1. SrLuAgS3 (C2/m): r2SCAN shifted to the HSE06 gap 589 nm index of refraction with vibration direction approximately normal to (100) 2.53, n at 589 nm along the indicatrix axis 6° from the crystallographic c axis 2.58, n (E ∥ b, λ = 589 nm) 2.60
2. AgCoF₆Sr (P4₂nm): r2SCAN+U average Bader volume per Ag atom 20.3 Å³, average Bader volume per Sr atom 17.6 Å³, average Bader volume per Co atom 7.3 Å³, average Bader volume per F atom 15.7 Å³
3. FeSi₂Ti (Pbam): r²SCAN ε_1 at 633 nm 6.5, imaginary permittivity ε″ at 633 nm 20
4. I₂O₄Pb₃Te (Amm2): r2SCAN shifted to the HSE06 gap photon energy at which the direct absorption coefficient reaches 1 μm⁻¹ 3.04 eV, theoretical offset of the absorption onset above the band gap 0.43 eV, photon energy at which the direct absorption coefficient reaches 10 μm⁻¹ 3.61 eV, direct absorption coefficient at 589 nm 0.00 per μm, η_max of an ideal 0.5 μm thick solar cell (direct transitions only) 3.6 %
5. Ag₃AlGa₂ (Pmmn): r²SCAN mean atoms-in-molecules (AIM) charge on Ag -0.33 e, mean atoms-in-molecules (AIM) charge on Ga 0.03 e, mean atoms-in-molecules (AIM) charge on Al 0.95 e
6. SSc₃Se₂ (Immm): r²SCAN single-crystal elastic constant C44 36.2 GPa, single-crystal elastic constant C55 80.9 GPa, single-crystal elastic constant C66 33.5 GPa
7. Al₃FeGe₂Hf₃ (P6̄2m): r²SCAN abs(m_spin) on Fe (SOC) 0.88 μ_B
8. BeLi₂S₄Si (I4̄): r²SCAN shortest Be–S distance 2.12 angstrom, shortest Si–S distance 2.13 angstrom, shortest Li–S distance 2.42 angstrom
9. Rb2ThTeO6 (Fm-3m): r²SCAN mean atoms-in-molecules (AIM) charge on Rb 0.84 e, mean atoms-in-molecules (AIM) charge on Th 2.78 e, mean atoms-in-molecules (AIM) charge on Te 3.42 e, mean atoms-in-molecules (AIM) charge on O -1.31 e
10. MgCu6Si2 (P4/mmm): r²SCAN volume-specific absorption cross-section σ_abs/V of a small sphere in H₂O (400–700 nm) 19 μm²/μm³, volume-specific absorption cross-section σ_abs/V of a small sphere in H₂O (700–1350 nm) 4.5 μm²/μm³
11. PtSr₂Zn₂ (C2/m): r²SCAN ε_1 at 633 nm -6.4, imaginary permittivity ε″ at 633 nm 10
12. Pd₆SiSn₂ (P6̄2m): r²SCAN enthalpy of formation -0.62 eV atom⁻¹
13. As₂Ba₃Bi₂Pd₄ (P3̄m1): r2SCAN+rVV10 Ba 5d partial density of states at the Fermi level per eV per Ba atom 0.27, Pd 4d partial density of states at the Fermi level per eV per Pd atom 0.32, Bi 6s partial density of states at the Fermi level per eV per Bi atom 0.031, Bi 6p partial density of states at the Fermi level per eV per Bi atom 0.80, As 4s partial density of states at the Fermi level per eV per As atom 0.018, As 4p partial density of states at the Fermi level per eV per As atom 0.46
14. EuK₄P₂S₈ (Ibam): HSE06 theoretical minimum direct band gap 2.65 eV
15. AlAuNbZn (Pmmm): r²SCAN mean atoms-in-molecules (AIM) charge on Nb 0.67 e, mean atoms-in-molecules (AIM) charge on Au -1.55 e, mean atoms-in-molecules (AIM) charge on Zn -0.04 e, mean atoms-in-molecules (AIM) charge on Al 0.92 e
16. Ni₅S₂Sn (I4/mmm): r2SCAN+rVV10 (remark: metallic, and in good metals electrons carry most of the heat) B/G 1.72, v_l 4.04 km/s, shear wave velocity 2.31 km/s, Debye velocity 2.57 km/s, T_D 316 K, amorphous limit of the lattice thermal conductivity 0.82 W/(m·K)